Computed values

When Nb2CP MAX phase is calculated with LDA, the density of states within about 0.2 eV of the Fermi level is 0.327 states/eV per atom.
When WPtS2Se2 [No. 12] is calculated with r2SCAN+rVV10, the density of states within about 0.2 eV of the Fermi level is 0.448 states/eV per atom.
When La2Ni2Ga3Al [No. 38] (+1.5% biaxial strain parallel to (010)) is calculated with PBEsol, the density of states within about 0.2 eV of the Fermi level is 0.719 states/eV per atom, the energy relative to the unstrained cell is 4.765 meV/atom and the mean in-plane stress, positive in tension is 2.744 GPa.
We ran LAK on FeCoPdCu [No. 47] and found that its density of states within about 0.2 eV of the Fermi level is 0.513 states/eV per atom, its mean Fermi velocity is 4.112 10⁵ m/s, its spin polarisation near the Fermi level is -58.12 % and its largest spin moment on one atom is 3.248 μB.
When CoPbH3 [No. 63] (at a pressure of 4 GPa) is calculated with r2SCAN+rVV10, the density of states within about 0.2 eV of the Fermi level is 0.386 states/eV per atom.
When HfZrC2 [R-3m] (on the lattice of HfTiC2) is calculated with optB88-vdW, the density of states within about 0.2 eV of the Fermi level is 0.136 states/eV per atom.
We ran revPBE on PdAu [R-3m] (+2.25% biaxial strain in the (0001) plane) and found that its density of states within about 0.2 eV of the Fermi level is 0.635 states/eV per atom, its mean Fermi velocity is 4.880 10⁵ m/s, its energy relative to the unstrained cell is 10.63 meV/atom and its mean in-plane stress, positive in tension is 4.150 GPa.
When MoRu [No. 166] is calculated with PBEsol, the density of states within about 0.2 eV of the Fermi level is 1.046 states/eV per atom and the mean Fermi velocity is 5.462 10⁵ m/s.